Computed values

gas-phase abstraction Co(tmeda)Cl2 + SiH3 → Co(tmeda)Cl + SiH3Cl, tmeda: tetramethylethylenediamine by r2SCAN-D4//ωB97X-D3(BJ) (remark: the same calculation in ωB97M-V missed its lab check on transition metals' reaction enthalpies) → ΔH<sub>r</sub>(T = 298 K) -38.1 kJ mol⁻¹
the gas-phase reaction cyclo[CH(CH3)CH2CH2CH2CH2] → cyclo[C(CH3)CH2CH2CH2CH2] + H by rev-vdW-DF2//PBE0-D3(BJ) (remark: not checked against measurements) → ΔH<sub>r</sub>(T = 298 K) 383.3 kJ mol⁻¹
gas-phase reaction HfCp2Cl2 + Si(NH2)4 → Hf(NHSi(NH2)3)CpCl2 + CpH, second reactant: a molecular model of an amino group; surface modeled: silicon nitride by ωB97M-V//ωB97X-D3(BJ) (remark: not checked against measurements; the new group bends back onto the metal, which a surface may not allow) → ΔH<sub>r</sub>(T = 298 K) 9.5 kJ mol⁻¹, reaction Gibbs energy Δ<sub>r</sub>G at 100 °C and 1 bar 7.6 kJ mol⁻¹, reaction Gibbs energy Δ<sub>r</sub>G at 200 °C and 1 bar 7.8 kJ mol⁻¹, reaction Gibbs energy Δ<sub>r</sub>G at 300 °C and 1 bar 8.2 kJ mol⁻¹, reaction Gibbs energy Δ<sub>r</sub>G at 400 °C and 1 bar 8.8 kJ mol⁻¹
gas-phase ligand exchange between Co(CH<sub>2</sub>CHCH<sub>2</sub>)(CO)<sub>3</sub> and SiH<sub>2</sub>Cl<sub>2</sub> to form CoH(CO)<sub>3</sub> and SiHCl<sub>2</sub>CH<sub>2</sub>CHCH<sub>2</sub> by CCSD(T)//ωB97X-D3(BJ) (remark: not checked against measurements; a large T1 diagnostic) → ΔH<sub>r</sub>(T = 298 K) 85.7 kJ mol⁻¹
the gas-phase reaction Zr(N(CH3)2)3Cp → Zr(N(CH3)2)2(CH3N)Cp + CH3 by ωB97M-V//PBE0-D3(BJ) (remark: not checked against measurements) → ΔH<sub>r</sub>(T = 298 K) 338.4 kJ mol⁻¹
the gas-phase reaction H2O + SiCl(OSiH3)3 → HCl + Si(OH)(OSiH3)3, second reactant: a molecular model of a chloride; surface modeled: silica by ωB97M-V//ωB97X-D3(BJ) (remark: not checked against measurements) → ΔH<sub>r</sub>(T = 298 K) -13.7 kJ mol⁻¹, reaction Gibbs energy Δ<sub>r</sub>G at 100 °C and 1 bar -11.2 kJ mol⁻¹, reaction Gibbs energy Δ<sub>r</sub>G at 200 °C and 1 bar -10.9 kJ mol⁻¹, reaction Gibbs energy Δ<sub>r</sub>G at 300 °C and 1 bar -10.8 kJ mol⁻¹, reaction Gibbs energy Δ<sub>r</sub>G at 400 °C and 1 bar -10.7 kJ mol⁻¹
gas-phase reaction CH3CH(CH3)NCHCHNC(CH2)CH3 → CH3CHNCHCHNC(CH2)CH3 + CH3 by r2SCAN+rVV10//PBE0-D3(BJ) → ΔH<sub>r</sub>(T = 298 K) 247.1 kJ mol⁻¹
the gas-phase reaction GaH2(iPr) → GaH3 + propene by PBE0-D3(BJ) (remark: not checked against measurements) → 298 K reaction enthalpy 103.5 kJ mol⁻¹, entropy of reaction at 298 K and 1 bar 139 J/(mol K)
gas-phase reaction CF2CO → CF2 + CO by PBE0-D3(BJ) (remark: not checked against measurements) → ΔH<sub>r</sub>(T = 298 K) 56.6 kJ mol⁻¹, entropy of reaction at 298 K and 1 bar 150 J/(mol K)
gas-phase abstraction Ru(CH2CHCHCH2)(PhEt) + OH → Ru(cyclo[C(CH2CH2)CHCHCHCHCH])(CH2CHCHCH2) + H2O, PhEt: ethylbenzene by ωB97M-V//ωB97X-D3(BJ) (remark: this method missed its lab check on transition metals' reaction enthalpies) → ΔH<sub>r</sub>(T = 298 K) -67.5 kJ mol⁻¹, reaction Gibbs energy Δ<sub>r</sub>G at 100 °C and 1 bar -71.6 kJ mol⁻¹, reaction Gibbs energy Δ<sub>r</sub>G at 200 °C and 1 bar -73.1 kJ mol⁻¹, reaction Gibbs energy Δ<sub>r</sub>G at 300 °C and 1 bar -74.8 kJ mol⁻¹, reaction Gibbs energy Δ<sub>r</sub>G at 400 °C and 1 bar -76.5 kJ mol⁻¹
gas-phase reaction SiHMe(OEt)2 + HF → SiHF(OEt)2 + CH4 by ωB97M-V//PBE0-D3(BJ) → 298 K reaction enthalpy -152.6 kJ mol⁻¹, Gibbs free energy of reaction at 298 K and 1 bar -153 kJ mol⁻¹, Gibbs free energy of reaction at 500 K and 1 bar -152 kJ mol⁻¹, Gibbs free energy of reaction at 700 K and 1 bar -149 kJ mol⁻¹
gas-phase reaction AlCpCl2 → AlCl2 + Cp by ωB97M-V//PBE0-D3(BJ) (remark: not checked against measurements) → ΔH<sub>r</sub>(T = 298 K) 347.5 kJ mol⁻¹